{"compound": "low-cristobalite SiO₂(101) carrying 4.9 single silanol (≡Si–OH) sites per nm²", "system": "etch step (*O)SiF3 + HF(g) → *OH + SiF4(g) (HF breaking the last Si-O back bond), simulation cell of 1.63 nm²", "method": "r2SCAN+rVV10", "highest occupied level of the slab (after the step, with any gaseous product gone, relative to vacuum) [eV]": -8.33, "lowest unoccupied level of the slab (after the step, with any gaseous product gone, relative to vacuum) [eV]": -1.61, "change in the cell's outward dipole (after the step, with any gaseous product gone, from the surface before the step) [e Å]": 0.00}